With r²SCAN, we obtain for Pb₂CaTeO₆ (space group P2₁/c, no. 14) an average electron effective mass of 0.60 m0.
Calculations on Zr5Co (space group Cm) with r²SCAN yield an intraband plasma frequency of 2.33 eV, a √⟨v_F²⟩ of 1.95 ×10⁵ m/s, a ρ_0λ product of 19.4 ×10⁻¹⁶ Ω m², a lowest Drude plasma frequency of 1.82 eV, a maximum plasma frequency of 3.03 eV and a product of resistivity and electron mean free path along the most favourable axis of 12.1 ×10⁻¹⁶ Ω m².
Calculations on ZnSm₂BaO₅ (space group Pnma, no. 62) with r²SCAN yield a magnitude of the Zn quadrupole coupling constant of 11.1 MHz and a highest pure quadrupole resonance frequency of zinc of 3.32 MHz.
With r²SCAN, we obtain for Ni₂ThH₂ (space group P6/mmm, no. 191) a real relative permittivity (n² − k²) at 633 nm of -8.6 and an imaginary dielectric function ε_2(633 nm) of 17.